Simulation summary

| Compound | Case | Method | Remark | Result |
|---|---|---|---|---|
| antipolar Pbca phase of Hf0.5Zr0.5O2 with Ca and W substituted on 6.25% and 6.25% of the cation sites, respectively | stress-free, Hf14Zr14Ca2W2O64 SQS supercell, one configuration | r2SCAN+rVV10 | - | V/N_cation 33.36 Å^3 |
| bare TiN(100) slab | reaction [C4H9S]* + MoOCl4 → Cl* + [C4H9S]MoOCl3* at a full inhibitor layer of butanethiol (bound by BuSH → C4H9S* + ½ H2; 5.6 per nm²), less one molecule per cell,, in-plane cell area 1.78 nm² | r2SCAN+rVV10 | not checked against measurements; in the adsorbed product the ligand only bridges to the surface; other bonds change too; the reference layer relaxed to a lower form | E(adsorbed products) − E(separated reactants) -1.75 eV |